Computed values

Ti3Ag (P4/mmm) by rMS-RPBEl => near-Fermi-level density of states (DOS, window half-width ≈ 0.2 eV) 1.025 states/eV per atom, Fermi velocity averaged over the Fermi surface 1.928 10⁵ m/s
Nb3TaHf2N6 (R32, rhombohedral) by r2SCAN+SOC => near-Fermi-level density of states (DOS, window half-width ≈ 0.4 eV) 0.309 states/eV per atom
Cd3S2Se (R3m) by PBE0 => theoretical minimum direct energy gap 2.404 eV
In3P2As (P-3m1, trigonal), -0.5% uniaxial strain along [0001] by HSE06 => near-Fermi-level density of states (DOS, window half-width ≈ 0.2 eV) 0.378 states/eV per atom
SnCu2Au2Sb (R3m, rhombohedral) by r2SCAN => c-axis resistivity–mean free path product 20.04 10⁻¹⁶ Ω m²
CoFeCaP2 (I-4m2, tetragonal) by PBEsol => theoretical energy gap 0.0 eV
PtZr4Ge (I422, tetragonal) by r2SCAN => theoretical energy gap 0.0 eV
Ru2LaSiAs (I4mm, tetragonal) by LAK => ΔHf -0.9 eV/atom
In4GaAl3As8 (I-4m2) by r2SCAN => me* 0.07 m_e
zeta′-SnAu5, at 20 GPa by PET-OMAD-S (machine-learned potential) (remark: without LO-TO splitting) => highest-frequency Γ mode without LO–TO splitting 182 cm^-1
Pt6Y2B (Fm-3m, cubic) by vdW-DF2 => ΔHf -1.0 eV/atom
SnCsF2Br (Cm, monoclinic), +0.75% uniaxial strain along [010] by PBEsol => V/N 30 Å³/atom
Cu2YP2 (P-3m1, trigonal) by PBEsol => V/N 16 Å³/atom
CdPb4S3Se2 (I4mm, tetragonal) by MS0 => me* 0.20 m_e
In4NAs3 (P3m1, trigonal), at 3 GPa by r2SCAN (remark: without LO-TO splitting) => highest-frequency Γ mode without LO–TO splitting 517 cm^-1
TiHf2SSe5 (Cm, monoclinic) by rVV10 => ΔHf -1.3 eV/atom